Simulation summary

Crystal	Symmetry	Method	Result
Ag2BeSiS4	I-4, #82	r2SCAN + SOC	magnitude of the valence-band spin splitting 10 meV; conduction-band spin splitting 0.00 meV
Na3P3O9·6H2O	P-1	r2SCAN + SOC	magnitude of the valence-band spin splitting 0.00 meV; valence-band spin-splitting constant 0.00 eV Å; conduction-band spin splitting 0.00 meV; linear spin-splitting coefficient of the conduction band 0.00 eV Å
Sr2GaO3Cl	P4/nmm, #129	r2SCAN + SOC	magnitude of the valence-band spin splitting 0.00 meV; valence-band spin-splitting constant 0.00 eV Å; conduction-band spin splitting 0.00 meV; linear spin-splitting coefficient of the conduction band 0.00 eV Å
C16H28Cl2F6P2Pd	P-1, #2	r2SCAN + SOC	magnitude of the valence-band spin splitting 0.00 meV; valence-band spin-splitting constant 0.00 eV Å; conduction-band spin splitting 0.00 meV; linear spin-splitting coefficient of the conduction band 0.00 eV Å
Ge3Sb4O12	I-43d, #220	r2SCAN + SOC	magnitude of the valence-band spin splitting 0.00 meV; conduction-band spin splitting 0.00 meV
RbYBe2Cl8	R-3	r2SCAN + SOC	magnitude of the valence-band spin splitting 0.00 meV; valence-band spin-splitting constant 0.00 eV Å; conduction-band spin splitting 0.00 meV; linear spin-splitting coefficient of the conduction band 0.00 eV Å
Li2Ba2CeS5	C2/m, #12	r2SCAN + SOC	magnitude of the valence-band spin splitting 0.00 meV; valence-band spin-splitting constant 0.00 eV Å; conduction-band spin splitting 0.00 meV; linear spin-splitting coefficient of the conduction band 0.00 eV Å
C6H8N2O4	P21/c, #14	r2SCAN + SOC	magnitude of the valence-band spin splitting 0.00 meV; valence-band spin-splitting constant 0.00 eV Å; conduction-band spin splitting 0.00 meV; linear spin-splitting coefficient of the conduction band 0.00 eV Å